gaseous GaH(NMe3), name: hydrido(trimethylamine)gallium by ωB97M-V without VV10//ωB97X-D3(BJ) (remark: not checked against measurements) => isotropic static electronic polarizability 14.0 Å^3
gaseous Ru(EtCp)Et, name: ethyl(ethylcyclopentadienyl)ruthenium by ωB97M-V without VV10//ωB97X-D3(BJ) (remark: not checked against measurements) => isotropic static electronic polarizability 20.1 Å^3
gaseous MoCl2(CO), name: carbonyldichloromolybdenum by ωB97M-V without VV10//ωB97X-D3(BJ) (remark: not checked against measurements; a ground state's spin is unsure) => isotropic static electronic polarizability 12.9 Å^3
gaseous Pd(hfac), name: (hexafluoroacetylacetonato)palladium by ωB97M-V without VV10//ωB97X-D3(BJ) (remark: not checked against measurements) => isotropic static electronic polarizability 14.9 Å^3
gaseous SbH2F, name: fluorodihydridoantimony by ωB97M-V without VV10//ωB97X-D3(BJ) (remark: not checked against measurements) => isotropic static electronic polarizability 6.30 Å^3
gaseous SiBr(NMe2), name: bromo(dimethylamido)silicon by ωB97M-V without VV10//ωB97X-D3(BJ) (remark: not checked against measurements) => isotropic static electronic polarizability 13.1 Å^3
gaseous ZrCl3(NHMe), name: trichloro(methylamido)zirconium by ωB97M-V without VV10//ωB97X-D3(BJ) (remark: not checked against measurements) => isotropic static electronic polarizability 15.5 Å^3
gaseous ZrCp2Cl2, name: dichlorobis(cyclopentadienyl)zirconium by ωB97M-V without VV10//ωB97X-D3(BJ) (remark: not checked against measurements) => isotropic static electronic polarizability 24.8 Å^3
gaseous AsI2, name: arsenic diiodide by ωB97M-V without VV10//ωB97X-D3(BJ) (remark: not checked against measurements) => isotropic static electronic polarizability 15.6 Å^3
gaseous SO(OH), name: hydroxooxosulfur by ωB97M-V without VV10//ωB97X-D3(BJ) (remark: not checked against measurements) => isotropic static electronic polarizability 4.36 Å^3
gaseous AlBrI2, name: bromodiiodoaluminium by ωB97M-V without VV10//ωB97X-D3(BJ) (remark: not checked against measurements) => isotropic static electronic polarizability 17.2 Å^3
gaseous GeCl3(NHtBu), name: (tert-butylamino)trichlorogermane by ωB97M-V without VV10//ωB97X-D3(BJ) (remark: not checked against measurements) => isotropic static electronic polarizability 19.0 Å^3
gaseous IrMeF, name: fluoro(methyl)iridium by ωB97M-V without VV10//ωB97X-D3(BJ) (remark: not checked against measurements; a ground state's spin is unsure) => isotropic static electronic polarizability 8.14 Å^3
gaseous W(PF3)3, name: tris(trifluorophosphine)tungsten by ωB97M-V without VV10//ωB97X-D3(BJ) (remark: not checked against measurements) => isotropic static electronic polarizability 16.8 Å^3
gaseous Al(iBu), name: isobutylaluminium by ωB97M-V without VV10//ωB97X-D3(BJ) (remark: not checked against measurements) => isotropic static electronic polarizability 14.3 Å^3
gaseous Ir(C5Me5), name: (pentamethylcyclopentadienyl)iridium by ωB97M-V without VV10//ωB97X-D3(BJ) (remark: not checked against measurements; a ground state's spin is unsure) => isotropic static electronic polarizability 26.4 Å^3
gaseous SeBr(NH2), name: amidobromoselenium by ωB97M-V without VV10//ωB97X-D3(BJ) (remark: not checked against measurements) => isotropic static electronic polarizability 9.32 Å^3
gaseous AlH2(CF3), name: dihydrido(trifluoromethyl)aluminium by ωB97M-V without VV10//ωB97X-D3(BJ) (remark: not checked against measurements) => isotropic static electronic polarizability 6.54 Å^3
gaseous SiF3(NHtBu), name: (tert-butylamino)trifluorosilane by ωB97M-V without VV10//ωB97X-D3(BJ) (remark: not checked against measurements) => isotropic static electronic polarizability 11.8 Å^3
gaseous HfH4, name: hafnium tetrahydride by ωB97M-V without VV10//ωB97X-D3(BJ) (remark: not checked against measurements) => isotropic static electronic polarizability 7.09 Å^3
gaseous MoCl3(NEtMe), name: trichloro(ethylmethylamido)molybdenum by ωB97M-V without VV10//ωB97X-D3(BJ) (remark: not checked against measurements) => isotropic static electronic polarizability 19.9 Å^3
gaseous PI3, name: phosphorus triiodide by ωB97M-V without VV10//ωB97X-D3(BJ) (remark: not checked against measurements) => isotropic static electronic polarizability 20.0 Å^3
gaseous GaHBr2, name: dibromohydridogallium by ωB97M-V without VV10//ωB97X-D3(BJ) (remark: not checked against measurements) => isotropic static electronic polarizability 10.8 Å^3
gaseous V(OH)4, name: tetrahydroxovanadium by ωB97M-V without VV10//ωB97X-D3(BJ) (remark: not checked against measurements) => isotropic static electronic polarizability 8.02 Å^3